At the LAK with a full core hole on r2SCAN geometries level, an O atom (neighbours Ga at 1.83 Å (which has 4 O), Ga at 1.83 Å (4 O), In at 2.20 Å (6 O)) in low-density a-InGaZnO4 model with ρ = 5.24 g·cm⁻³ (sample 3, generated by quenching, no defect introduced, smeared by 1 eV, energy axis anchored to the peak position measured for ZnO) (remark: such values missed their lab check; a learned potential made the glass) shows a leading-edge position of the O K-edge XAS at σ_abs = 0.25 Mb of 532.47 eV, a center of mass of the O K-edge XAS spectrum between 528 and 548 eV of 538.49 eV and an energy of the absorption maximum in the single-peaked O K-edge spectrum of 534.4 eV.
According to DD-RSH-CAM, W-site Ir in 2H-WSe2 has a closest iridium–selenium distance, charge state +1 of 2.44 Å, an Ir dopant offset from the lattice site at q = +1 of 0.29 Å, a closest iridium–selenium distance, charge state 0 of 2.45 Å, an Ir dopant offset from the lattice site at q = 0 of 0.30 Å, a closest iridium–selenium distance, charge state -1 of 2.40 Å and an Ir dopant offset from the lattice site at q = -1 of 0.64 Å.
At the PBE0-D3(BJ)/SMD//B3LYP-D4 level, the aqueous cleavage of the Si-O bond of Si(CH3)-O at a corner of the cage Si4O6, whose other corners bear H (a cluster model of a low-k organosilicate) by water (+3 explicit H2O, pure H2O, direct, no adduct) (remark: this method missed its lab check; the change with temperature is unreliable) shows a log10 of the Eyring rate constant per bond (s⁻¹) in pure water at 80 °C of -0.4 and a log10 of the Eyring rate constant per bond (s⁻¹) in pure water at 160 °C of 0.3.
At the HSE06 + Boltzmann transport with a constant mean free path level, ZrAl3-type MgPd3 (geometry optimized at the r²SCAN level) (remark: the same calculation in r2SCAN missed its lab check; the mean Hall coefficient's sign depends on the scattering that is assumed) shows an ordinary R_H (B ∥ a, B → 0, 295 K) of 0.291 ×10⁻¹⁰ m³/C, an ordinary part of the weak-field Hall coefficient at 295 K for H//c (R_H < 0 if electron-like) of 0.376 ×10⁻¹⁰ m³/C and an ordinary R_H at 295 K (low-field limit, directional average, negative if electron-like) of 0.319 ×10⁻¹⁰ m³/C.
According to PBEsol on HSE06 geometries, the F-F pair (F_{O}–F_{i}) in baddeleyite-type HfO2 (charge +1, spin 1/2, on the O site with 3 Hf at a mean 2.08 Å, about C1 symmetry, nucleus: F with 3 Hf at 2.15 to 2.43 Å and 1 F at 2.29 Å, part of the defect, 3.69 Å from the atom with the most spin) (remark: a lower, rearranged state exists) has a local spin population from Voronoi analysis of 0.001 electrons.
At the harmonic transition-state theory on r2SCAN+rVV10//rev-vdW-DF2 level, WO2Cl2_ads + SiH3_ads → WO2Cl_ads + SiH3Cl_ads over W(110) (remark: the same calculation in rev-vdW-DF2 missed its lab check on barriers) shows a log10 of the reverse reaction rate per site in s⁻¹ at unit coverages and 300 °C of 2.6.
At the transition-state theory on ωB97M-V//r2SCAN+rVV10 level, the reaction O-H* + Hf(MeCp)2Me(OMe) → O-Hf(MeCp)2(OMe)* + CH4 (Hf(MeCp)2Me(OMe) = methoxo(methyl)bis(methylcyclopentadienyl)hafnium) at a full inhibitor layer of bis(dimethylamino)dimethylsilane (bound by SiMe2(NMe2)2 + H* → SiC4H12N* + C2H7N; 2.1 per nm²), less one molecule per cell, on amorphous SiO2 with 4.1×10¹⁴ OH/cm² (10 Pa gas pressure, 1.45 nm² cell) (remark: not checked against measurements; one patch of a glass that a learned potential made; the reference layer relaxed to a lower form; the slab has a lower form; with estimated vibrations) shows a log10(net TOF / s⁻¹) at 150 °C, without competing reactions of -4.4, a log10(net TOF / s⁻¹) at 250 °C, without competing reactions of -4.3 and a log10(net TOF / s⁻¹) at 350 °C, without competing reactions of -4.2.
At the ωB97M-V/SMD//B3LYP-D4 level, the aqueous cleavage of the Si-N bond of Si(OH)3-NHSiH3 (a cluster model of silicon nitride) by water (helped by H2PO4⁻) (3 further explicit waters, etchant at 1 mol/L, associative path) (remark: this method missed its lab check) shows a ΔE_elec of the reactant complex vs. separated reactants of -54.2 kJ/mol, a ΔE‡_el (separated reactants → TS1, Si-O bond formation) of -10.6 kJ/mol, an electronic energy ΔE of the first intermediate (an adduct) with the separated reactants as zero of -33.2 kJ/mol, an electronic energy ΔE of the second TS (transfer of H) measured from the separated reactants of -33.0 kJ/mol, a ΔE_el(separated reactants → adduct IM2) of -51.3 kJ/mol and an electronic energy of the third transition state (Si–N bond breaking) with respect to the separated reactants of -34.6 kJ/mol.
At the HSE06-D3(BJ)//r2SCAN+rVV10 level, the reaction CH3* + H* → CH4(g) (recombinative desorption) at two neighbouring rebonded atoms at a step's foot (Si-CH3 and Si-H) on rebonded SB-stepped Si(001)-2×1 surface (otherwise bare) (4.73 nm² supercell) (remark: not checked against measurements; other bonds change too; the steps were kept buckled, though a level form with spins is lower in some methods) shows an E_des (product) of 0.22 eV.
According to DFT (PBEsol), Si impurity at the Σ5 (210)[001] symmetric tilt grain boundary in face-centered cubic Cu (0.86 nm² per solute atom) (remark: only its sign in r2SCAN was checked against measurements) has a change in ideal work of separation per segregant atom, Rice-Wang thermodynamic model, segregant at its most favourable site on either fracture surface (negative if embrittling) of -0.02 eV.
At the harmonic transition-state theory on RPBE//rev-vdW-DF2 level, the reaction Co(CH3NC(CH3)NCH2)(Me-amd)* → Co(Me-amd)* + CH3NC(CH3)NCH2* on Co(0001) (Me-amd: N,N'-dimethylacetamidinate) shows a log10 of the forward rate constant in s⁻¹ at 200 °C of 6.8, a log10 of the forward rate constant in s⁻¹ at 300 °C of 8.1, a log10 of the forward rate constant in s⁻¹ at 400 °C of 9.0 and a log10 of the reverse reaction rate per site in s⁻¹ at unit coverages and 300 °C of -1.6.
At the scalar-relativistic CCSD(T) level, an isolated system of one neutral phosphorus atom and one neutral iodine atom (most stable electronic state found, E = 0 for the dissociated atoms) (remark: not checked against measurements) shows an interaction energy at a separation of 0.45 Å of 1963.6 eV, an interaction energy at a separation of 0.5 Å of 1469.9 eV, an interaction energy at a separation of 0.6 Å of 880.2 eV, an interaction energy at a separation of 0.7 Å of 533.2 eV, an interaction energy at a separation of 0.8 Å of 331.0 eV and an interaction energy at a separation of 0.9 Å of 215.0 eV.
According to ωB97X-D3(BJ), gaseous Sr(C5Me5)⁺ (singlet, cation of: (pentamethylcyclopentadienyl)strontium) has a Sr–C interatomic distance (central atom to ligand) of 2.617 Å.
According to RPBE on rescaled r2SCAN geometries, a free-standing 0.57 nm diameter [010] nanowire of Ni2Si in Pnma (wire stoichiometry Ni6Si3, 9 atoms in the 1D unit cell) (remark: this method missed its lab check on elements' work functions) has an electron work function of 4.39 eV.
According to optB88-vdW//rev-vdW-DF2, the reaction cyclo[C(CHC)CHCHCHCHCH]* + O* → cyclo[C(CC)CHCHCHCHCH]* + OH* on Mo(111) (remark: the same calculation in rev-vdW-DF2 missed its lab check) has an activation energy relative to the separately adsorbed reactants of 1.63 eV.
At the RPBE//rev-vdW-DF2 level, the reaction Al(MeCp)(CH3)2* → Al(CH3)2* + (MeCp)* on Al/Sc-terminated Al3Sc(111) (remark: this method puts whole depositions too far uphill) shows a reaction energy for separately adsorbed reactants and products of -1.01 eV.
According to HSE06-D3(BJ)//r2SCAN+rVV10, the reaction SiH4(g) + H* → SiH3* + H2(g) (exchange with a surface group; the molecule's H atom bonds to the surface group's H atom, and the rest of the molecule stays on the surface) at a surface P atom on H-covered In0.5Ga0.5P(001)-2×2 (one hydrogen atom per dimer, 1.28 nm² surface cell) (remark: not checked against measurements; one random arrangement of the alloy) has a binding energy before reaction (negative if bound) of -0.39 eV, a reaction energy from separated reactants to separated products of 0.10 eV, a reaction energy ΔE, separated reactants → adsorbed products (before desorption) of -0.01 eV and an E_des (product) of 0.11 eV.
According to DFT (r2SCAN), polar orthorhombic (Pca21) Hf0.25Zr0.75O2 with Sc on 6.25% of the cation sites and compensating vacancies on 1.56% of the O sites (stress-free, one quasi-random Zr23Hf7Sc2O63 cell, single domain, axis 1 the long one and 3 along the polarization as counted from fluorite) (remark: not checked against measurements) has an elastic stiffness constant C11 of 351 GPa, an elastic stiffness constant C22 of 384 GPa, an elastic stiffness constant C33 of 386 GPa, an elastic stiffness constant C23 of 127 GPa, an elastic stiffness constant C13 of 105 GPa and an elastic stiffness constant C12 of 137 GPa.
According to DFT (r2SCAN), a Ga vacancy with added 3 H near the interface of amorphous SiO2 on amorphous InGaZnO4 (model 2) (in the amorphous InGaZnO4, 2.4 Å away from interface 1) (remark: one site in one model; the defect moves or rebonds away from this site; includes a wider rearrangement of the stack; not checked against measurements) has a dissociation energy into 3 separate interstitial H atoms 5.0 Å into amorphous InGaZnO4 (positive if bound), Fermi level at the conduction band minimum of amorphous InGaZnO4 of 3.12 eV.
At the r2SCAN-D4//ωB97X-D3(BJ) level, I⁻ formation from gaseous SiFClI by electron-induced ion-pair dissociation, leaving SiFCl⁺ (remark: not checked against measurements) shows a thermochemical reaction threshold ΔE(0 K) of 8.44 eV.
According to DD-RSH-CAM, a Mn interstitial in ordered Ge0.25Si0.75 in P-4m2 (ordered alloy) has a closest manganese–silicon distance, charge state +2 of 2.51 Å, a closest manganese–silicon distance, charge state +1 of 2.50 Å and a closest manganese–silicon distance, charge state 0 of 2.49 Å.
According to LAK on r2SCAN geometries, the 96 O atoms in non-crystalline In–Ga–Zn oxide with [In]:[Ga]:[Zn] = 3:1:2 (quenched sample no. 6, free of defects) (remark: such values missed their lab check; a learned potential made the glass) has an average absolute nuclear quadrupole coupling constant C_Q of ¹⁷O across all sites of 2.78 MHz, an average absolute nuclear quadrupole coupling constant (C_Q) of ¹⁷O for the 27 sites with 3-fold metal coordination of 4.09 MHz and an average absolute nuclear quadrupole coupling constant (C_Q) of ¹⁷O for the 67 sites with 4-fold metal coordination of 2.27 MHz.
According to ωB97M-V//ωB97X-D3(BJ), the gas-phase dissociation ZnMe2(thf)⁺ → ZnMe(thf)⁺ + CH3 (thf: tetrahydrofuran) (remark: not checked against measurements) has a ΔE_diss(0 K) of 0.40 eV.
At the HSE06 on r2SCAN geometries level, an O atom (bonded to 1 In and 3 Zn; 3.54 Å from the defect) at an O vacancy holding one H (charge +1; as H on metal; the missing O was bonded to 2 In and 2 Zn; nearest metals Zn at 1.8 Å, Zn at 2.3 Å, In at 2.5 Å, In at 2.6 Å and Zn at 2.8 Å) in amorphous InZnO_x (In/Zn = 1/3) (remark: such values missed their lab check; a learned potential made the glass) shows a ¹⁷O quadrupolar coupling constant C_Q of -2.66 MHz.